DFT results

AuBiSb [C2]
functional: r²SCAN+rVV10
real part of the relative permittivity at 633 nm: -1.2
imaginary relative permittivity (2nk) at 633 nm: 27

NbCoNiGa [F-43m, #216]
functional: DFT (r2SCAN)
optical reflectivity R at 450 nm: 51 %
optical reflectivity R at 550 nm: 47 %
optical reflectivity R at 633 nm: 46 %
optical reflectivity R at 650 nm: 47 %

Ca₅YMg₄ [Pmmm, #47]
functional: DFT (r2SCAN)
average net Bader charge per Ca atom: 1.17 e
average net Bader charge per Y atom: -0.90 e
average net Bader charge per Mg atom: -1.24 e

Li₂Ni₂PdO₆ [C2/m, #12]
functional: r²SCAN+U
electric field gradient Vzz at Li: -0.098 ×10²¹ V/m²
lithium electric field gradient (EFG) asymmetry parameter: 0.00
Li NQCC (absolute value): 0.095 MHz
highest ν_NQR(Li): 0.048 MHz
electric field gradient Vzz at Ni: -4.05 ×10²¹ V/m²
nickel electric field gradient (EFG) asymmetry parameter: 0.28

Sr₂La₂In₃ [R-3m, #166]
functional: DFT (r2SCAN)
C11: 55.4 GPa
C12: 32.6 GPa
C13: 18.1 GPa
C33: 44.7 GPa
C44: 14.4 GPa
C14: -7.5 GPa

Hg₃Ta₂(SO₄)F₁₀ [Fdd2, #43]
functional: r²SCAN+rVV10
effective mass of holes in the b direction: 1.5 m0
a-axis hole effective mass: 2.0 m0
hole effective mass along the c axis: 8.3 m0

NbFeRuPt [Pmmm]
functional: DFT (r2SCAN)
optical reflectivity R at 450 nm: 64 %
optical reflectivity R at 550 nm: 64 %
optical reflectivity R at 633 nm: 62 %
optical reflectivity R at 650 nm: 61 %

La12Co5Ge [Immm]
functional: DFT (r2SCAN)
calculated E_gap: 0.00 eV